Relaxed structures from a DFT study of one HCl molecule in amorphous GeS2

They can include metastable forms, forms that only their symmetry keeps from distorting, and reference structures, such as a clean host or a free molecule. Many lattices were held, and may come from another functional. Learned potentials proposed many of the starting structures, and made any amorphous part.

A cell of the film with one added HCl (1 Cl, 34 Ge, 1 H and 68 S atoms), relaxed in r2SCAN+rVV10:
104
Lattice="13.7177 0.3392 -0.3942 0.3244 13.7285 0.0822 -0.3886 0.0841 14.7193" pbc="T T T"
S 13.101 2.507 0.147
S 12.744 10.055 0.12
S 10.023 8.027 0.171
S 2.168 10.816 0.202
Ge 4.966 7.495 0.362
S 2.942 6.523 0.581
S 6.887 6.421 0.715
S 10.319 4.383 0.9
Ge 8.694 13.162 0.966
Ge 8.629 2.988 1.212
S 13.037 6.564 1.198
S 2.566 0.442 1.433
S 4.605 3.467 1.407
Ge 11.894 8.498 1.373
S 9.38 11.149 1.4
S 9.951 0.989 1.466
S 6.488 0.402 1.612
S 5.124 9.243 1.735
S 13.316 12.953 2.104
Ge 3.468 5.175 2.249
Ge 0.466 1.012 2.304
S 11.171 3.816 2.663
S 7.611 3.609 3.088
S 1.706 4.261 3.278
Ge 11.701 13.694 3.317
S 9.302 6.74 3.364
Ge 0.435 6.065 3.513
S 11.864 9.166 3.502
S 4.921 6.156 3.646
Ge 6.411 0.24 3.822
Ge 9.442 4.596 3.915
S 1.61 7.898 3.986
S 4.618 1.502 4.163
S 6.149 11.847 4.173
S 10.609 12.023 4.281
Ge 11.084 7.362 4.53
S 11.98 1.579 4.648
S 12.728 5.82 4.778
Ge 3.556 7.354 4.983
S 8.116 1.008 5.055
S 3.861 9.625 5.313
Ge 9.481 12.95 5.972
S 9.706 4.275 6.102
S 6.907 6.796 6.195
H 13.585 7.037 6.192
Ge 4.678 1.738 6.364
Ge 6.222 11.812 6.379
Ge 12.756 14.066 6.549
S 2.522 2.233 6.632
S 10.361 7.907 6.562
S 0.312 11.942 6.587
S 6.177 3.368 6.842
S 3.38 6.162 6.87
Ge 8.923 6.225 6.946
S 8.325 11.332 6.996
S 4.826 10.128 7.054
Ge 5.461 5.448 7.281
Cl 0.408 7.647 7.326
S 10.839 13.602 7.592
S 5.892 13.732 7.569
S 13.312 1.778 7.922
Ge 1.821 1.23 8.491
Ge 1.061 11.693 8.695
S 13.237 5.147 8.914
S 2.868 12.924 9.011
S 10.358 3.091 9.127
S 1.845 9.671 9.142
S 9.106 6.249 9.158
S 5.424 5.896 9.476
S 12.036 8.676 9.659
S 13.161 12.107 9.861
S 2.546 2.575 10.084
Ge 7.409 5.205 10.213
S 7.136 2.993 10.441
Ge 11.989 3.976 10.359
Ge 12.948 6.779 10.404
Ge 0.078 9.646 10.517
S 9.401 13.682 10.502
Ge 9.189 2.163 10.758
S 13.005 2.165 11.181
S 1.249 7.023 11.611
S 11.61 5.646 11.806
Ge 2.271 1.745 12.165
S 7.934 6.191 12.169
S 9.629 10.644 12.293
S 0.787 8.834 12.482
Ge 9.828 12.86 12.53
S 1.64 13.496 12.582
S 4.569 5.186 12.693
S 9.901 2.78 12.769
S 4.328 1.657 13.061
Ge 11.854 1.722 13.071
Ge 11.283 8.963 13.112
S 4.341 8.681 13.167
S 1.546 3.524 13.329
S 11.844 13.229 13.348
S 7.949 13.548 13.526
Ge 6.557 5.223 13.62
Ge 3.658 3.577 13.967
S 6.965 3.061 14.118
S 4.749 12.272 14.083
Ge 8.168 9.999 14.285
Ge 2.628 12.933 14.52
Ge 3.908 10.324 14.628

A cell of the film with one added HCl (1 Cl, 34 Ge, 1 H and 68 S atoms), relaxed in r2SCAN+rVV10:
104
Lattice="13.7177 0.3392 -0.3942 0.3244 13.7285 0.0822 -0.3886 0.0841 14.7193" pbc="T T T"
S 10.08 8.053 0.021
S 12.781 10.078 0.001
S 13.046 2.519 0.099
Ge 4.941 7.475 0.332
S 2.185 10.766 0.321
S 6.878 6.416 0.617
S 2.907 6.533 0.589
S 10.307 4.469 0.805
Ge 8.644 13.198 0.872
Ge 8.622 3.067 1.133
S 13.074 6.622 1.209
S 9.91 1.049 1.344
Ge 11.912 8.544 1.272
S 9.376 11.197 1.287
S 2.514 0.462 1.384
S 4.522 3.451 1.377
S 6.455 0.437 1.559
S 5.181 9.204 1.717
S 13.257 13.025 2.089
Ge 3.426 5.176 2.245
Ge 0.428 1.062 2.271
S 11.175 3.917 2.571
S 7.62 3.677 3.016
Ge 11.603 13.812 3.222
S 1.669 4.34 3.345
S 9.309 6.828 3.26
S 11.813 9.286 3.378
Ge 0.417 6.171 3.563
S 4.93 6.167 3.574
Ge 6.376 0.271 3.767
Ge 9.449 4.694 3.821
S 1.607 8.003 4.048
S 4.549 1.478 4.116
S 6.17 11.866 4.133
S 10.487 12.135 4.153
S 11.826 1.742 4.536
Ge 11.073 7.487 4.456
S 12.752 6.066 4.88
Ge 3.593 7.402 4.903
S 8.034 1.089 5.025
S 3.936 9.659 5.252
Ge 9.434 13.035 5.894
S 9.698 4.377 6.011
S 6.861 6.843 6.136
S 0.2 12.137 6.189
Ge 12.357 0.485 6.312
Ge 4.649 1.741 6.312
Ge 6.235 11.84 6.339
S 10.22 8.073 6.43
S 2.503 2.228 6.635
S 6.144 3.4 6.71
S 3.36 6.197 6.763
Ge 8.898 6.311 6.854
S 4.901 10.116 7.008
S 8.341 11.409 6.963
Ge 5.433 5.467 7.207
S 5.839 13.741 7.543
S 10.814 13.692 7.485
S 13.306 1.767 7.869
Ge 0.878 11.58 8.241
S 1.346 9.411 8.295
Ge 1.793 1.059 8.399
S 2.745 12.679 8.734
S 10.412 3.107 9.052
S 9.131 6.273 9.065
S 13.465 5.141 9.275
S 5.457 5.882 9.402
S 11.92 8.402 9.441
S 13.062 11.949 9.483
Ge 13.626 9.802 9.633
S 2.627 2.307 10.025
Cl 2.443 6.914 9.98
Ge 7.444 5.198 10.103
S 7.165 2.986 10.314
Ge 11.998 3.899 10.395
S 9.423 13.674 10.405
Ge 9.208 2.15 10.652
Ge 12.749 6.747 10.677
H 2.406 5.931 10.809
S 12.952 2.044 11.166
S 11.373 5.47 11.868
Ge 2.251 1.625 12.139
S 7.871 6.201 12.075
S 0.592 9.275 12.146
S 9.528 10.677 12.212
Ge 9.758 12.876 12.458
S 4.497 5.154 12.646
S 0.436 7.272 12.616
S 1.609 13.386 12.574
S 9.844 2.719 12.704
Ge 11.313 9.064 12.968
S 4.295 1.615 13.067
Ge 11.795 1.669 13.061
S 1.504 3.462 13.218
S 4.238 8.669 13.154
S 11.755 13.191 13.35
S 7.876 13.586 13.437
Ge 6.51 5.219 13.527
Ge 3.599 3.544 13.929
S 6.929 3.074 14.062
S 4.719 12.255 14.084
Ge 8.146 10 14.203
Ge 2.587 12.877 14.538
Ge 3.911 10.303 14.651
